First-principles data

We ran r²SCAN on orthorhombic Ca1 Mg3 O4 (Cmmm) (600 K) and found that its intragrain lattice thermal conductivity along a for a grain size of 100 nm is 5.4 W/(m·K), its κ_L along b in a single 100 nm grain is 5.4 W/(m·K) and its c-axis κ_ph within one 100 nm crystallite is 5.8 W/(m·K).
We ran r2SCAN+U on trigonal Ba1 Fe4 O8 Sr1 (P-31m) (300 K) and found that its intragrain lattice thermal conductivity along a for a grain size of 100 nm is 1.4 W/(m·K), its κ_L along b in a single 100 nm grain is 1.4 W/(m·K) and its c-axis κ_ph within one 100 nm crystallite is 1.1 W/(m·K).
When hexagonal Ba1 Hf1 O9 Si3 (P-6c2) (300 K) is calculated with r²SCAN, the intragrain lattice thermal conductivity along a for a grain size of 100 nm is 1.6 W/(m·K), the κ_L along b in a single 100 nm grain is 1.6 W/(m·K) and the c-axis κ_ph within one 100 nm crystallite is 2.6 W/(m·K).
When rhombohedral K1 Sc1 Se1 Te1 (R3m) (600 K) is calculated with r2SCAN+rVV10, the intragrain lattice thermal conductivity along a for a grain size of 100 nm is 1.8 W/(m·K), the κ_L along b in a single 100 nm grain is 1.8 W/(m·K) and the c-axis κ_ph within one 100 nm crystallite is 1.1 W/(m·K).
When triclinic F6 Fe1 Ti1 (P-1) (300 K) is calculated with r2SCAN+U, the intragrain lattice thermal conductivity along a for a grain size of 100 nm is 2.3 W/(m·K), the κ_L along b in a single 100 nm grain is 2.4 W/(m·K) and the c-axis κ_ph within one 100 nm crystallite is 2.8 W/(m·K).
We ran r²SCAN on MnGa2Se2S2 (P1) (at 300 K) and found that its intragrain lattice thermal conductivity along a for a grain size of 100 nm is 3.2 W/(m·K), its κ_L along b in a single 100 nm grain is 3.4 W/(m·K) and its c-axis κ_ph within one 100 nm crystallite is 4.6 W/(m·K).
When Zn2GaCr3Se8 (R-3m) (at 300 K) is calculated with r²SCAN, the intragrain lattice thermal conductivity along a for a grain size of 100 nm is 3.7 W/(m·K), the κ_L along b in a single 100 nm grain is 3.7 W/(m·K) and the c-axis κ_ph within one 100 nm crystallite is 3.5 W/(m·K).
When monoclinic S1 Se3 Sn2 (Pm) (300 K) is calculated with r2SCAN+rVV10, the intragrain lattice thermal conductivity along a for a grain size of 100 nm is 0.63 W/(m·K), the κ_L along b in a single 100 nm grain is 6.1 W/(m·K) and the c-axis κ_ph within one 100 nm crystallite is 5.8 W/(m·K).
We ran r²SCAN on tetragonal Ca1 O5 Sr4 (I4/m) (300 K) and found that its intragrain lattice thermal conductivity along a for a grain size of 100 nm is 3.2 W/(m·K), its κ_L along b in a single 100 nm grain is 3.2 W/(m·K) and its c-axis κ_ph within one 100 nm crystallite is 3.5 W/(m·K).
We ran r2SCAN+U on Ba4Mn3ScO12 (R-3m) (at 300 K) and found that its intragrain lattice thermal conductivity along a for a grain size of 100 nm is 2.7 W/(m·K), its κ_L along b in a single 100 nm grain is 2.7 W/(m·K) and its c-axis κ_ph within one 100 nm crystallite is 3.3 W/(m·K).
When monoclinic Ba1 Ca4 Se5 (C2/m) (600 K) is calculated with r2SCAN+rVV10, the intragrain lattice thermal conductivity along a for a grain size of 100 nm is 1.6 W/(m·K), the κ_L along b in a single 100 nm grain is 2.0 W/(m·K) and the c-axis κ_ph within one 100 nm crystallite is 1.5 W/(m·K).
When triclinic O7 Sb1 Y3 (P-1) (600 K) is calculated with r²SCAN, the intragrain lattice thermal conductivity along a for a grain size of 100 nm is 2.0 W/(m·K), the κ_L along b in a single 100 nm grain is 1.9 W/(m·K) and the c-axis κ_ph within one 100 nm crystallite is 2.3 W/(m·K).
When MgNiPt2O6 (Cmmm) (at 300 K) is calculated with r2SCAN+U, the intragrain lattice thermal conductivity along a for a grain size of 100 nm is 12 W/(m·K), the κ_L along b in a single 100 nm grain is 9.0 W/(m·K) and the c-axis κ_ph within one 100 nm crystallite is 20 W/(m·K).
When triclinic Mg1 O8 P2 Sr1 V1 (P-1) (300 K) is calculated with r2SCAN+U, the intragrain lattice thermal conductivity along a for a grain size of 100 nm is 2.5 W/(m·K), the κ_L along b in a single 100 nm grain is 1.8 W/(m·K) and the c-axis κ_ph within one 100 nm crystallite is 1.9 W/(m·K).
We ran r²SCAN on CuIn5S8 (C2) (at 600 K) and found that its intragrain lattice thermal conductivity along a for a grain size of 100 nm is 1.4 W/(m·K), its κ_L along b in a single 100 nm grain is 1.6 W/(m·K) and its c-axis κ_ph within one 100 nm crystallite is 1.3 W/(m·K).
We ran r²SCAN on orthorhombic Ca1 Lu2 O4 (Cmcm) (600 K) and found that its intragrain lattice thermal conductivity along a for a grain size of 100 nm is 4.3 W/(m·K), its κ_L along b in a single 100 nm grain is 2.1 W/(m·K) and its c-axis κ_ph within one 100 nm crystallite is 2.2 W/(m·K).
When PtSe (P42/mmc) (at 300 K) is calculated with r²SCAN, the intragrain lattice thermal conductivity along a for a grain size of 100 nm is 15 W/(m·K), the κ_L along b in a single 100 nm grain is 15 W/(m·K) and the c-axis κ_ph within one 100 nm crystallite is 14 W/(m·K).
We ran r²SCAN on rhombohedral Ca2 La3 O14 Sb3 (R-3m) (600 K) and found that its intragrain lattice thermal conductivity along a for a grain size of 100 nm is 1.7 W/(m·K), its κ_L along b in a single 100 nm grain is 1.7 W/(m·K) and its c-axis κ_ph within one 100 nm crystallite is 1.5 W/(m·K).
We ran r²SCAN on rhombohedral O3 Se1 Y3 (R-3) (600 K) and found that its intragrain lattice thermal conductivity along a for a grain size of 100 nm is 3.7 W/(m·K), its κ_L along b in a single 100 nm grain is 3.7 W/(m·K) and its c-axis κ_ph within one 100 nm crystallite is 2.8 W/(m·K).
We ran r²SCAN on tetragonal Ca1 Cu1 O2 (P4/mmm) (600 K) and found that its intragrain lattice thermal conductivity along a for a grain size of 100 nm is 4.8 W/(m·K), its κ_L along b in a single 100 nm grain is 4.8 W/(m·K) and its c-axis κ_ph within one 100 nm crystallite is 3.4 W/(m·K).
We ran r2SCAN+rVV10 on monoclinic In4 Mn1 S8 Zn1 (Cm) (600 K) and found that its intragrain lattice thermal conductivity along a for a grain size of 100 nm is 0.51 W/(m·K), its κ_L along b in a single 100 nm grain is 2.5 W/(m·K) and its c-axis κ_ph within one 100 nm crystallite is 2.3 W/(m·K).
When orthorhombic Ga1 Mg1 O4 Rh1 (Imma) (300 K) is calculated with r²SCAN, the intragrain lattice thermal conductivity along a for a grain size of 100 nm is 20 W/(m·K), the κ_L along b in a single 100 nm grain is 24 W/(m·K) and the c-axis κ_ph within one 100 nm crystallite is 15 W/(m·K).
We ran r²SCAN on orthorhombic Ca2 Na3 O6 Ta1 (Fddd) (600 K) and found that its intragrain lattice thermal conductivity along a for a grain size of 100 nm is 2.0 W/(m·K), its κ_L along b in a single 100 nm grain is 1.9 W/(m·K) and its c-axis κ_ph within one 100 nm crystallite is 1.8 W/(m·K).
We ran r²SCAN on monoclinic F5 Y1 Zn1 (C2/c) (300 K) and found that its intragrain lattice thermal conductivity along a for a grain size of 100 nm is 3.3 W/(m·K), its κ_L along b in a single 100 nm grain is 1.8 W/(m·K) and its c-axis κ_ph within one 100 nm crystallite is 2.3 W/(m·K).